Q: What does r2SCAN on HSE06 geometries give for In on Si's site next to interstitial C in diamond cubic Si (space group Fd-3m) (charge 0, spin 1/2, about Cs symmetry, nucleus: Si with 4 Si at 2.33 to 2.36 Å, 3.41 Å from the atom with the most spin, mean of 2 alike) (remark: sensitive to the k-mesh)?
A: The spin density integrated over the atom's Voronoi cell is 0.041 electrons.

Task: estimate the r2SCAN on HSE06 geometries result for the H–O complex (H_i–O_i) in alpha-quartz SiO2 (space group P3_221) (charge 0, spin 1/2, about C1 symmetry, nucleus: Si with 4 O at 1.59 to 1.63 Å, 3.14 Å from the atom with the most spin).
Answer: spin density integrated over the atom's Voronoi cell 0.001 electrons

Task: estimate the r2SCAN on HSE06 geometries result for the H–N complex (H_i–N_i) in monoclinic HfO2 (space group P2_1/c) (charge +1, spin 1/2, about C1 symmetry, nucleus: N with 1 H at 1.05 Å, 1 O at 1.35 Å and 4 Hf at 2.18 to 2.83 Å, part of the defect and with the most spin) (remark: this charge is never the stable one).
Answer: spin density integrated over the atom's Voronoi cell 0.613 electrons

Task: estimate the r2SCAN on HSE06 geometries result for the P–vacancy complex (PSi–VSi) in 4H-SiC (4H polytype, charge -2, spin 1/2, on the hexagonal site of Si and the quasi-cubic site of Si, about C1 symmetry, nucleus: P with 4 C at 1.70 to 1.85 Å, part of the defect, 3.73 Å from the atom with the most spin).
Answer: spin density integrated over the atom's Voronoi cell 0.000 electrons

Task: estimate the r2SCAN on HSE06 geometries result for the vacancy–O complex (V_Si–O_i) in β-Si3N4 (charge -3, spin 1/2, about Cs symmetry, nucleus: Si with 4 N at 1.72 to 1.75 Å, 2.47 Å from the atom with the most spin, mean of 2 alike).
Answer: spin density integrated over the atom's Voronoi cell 0.014 electrons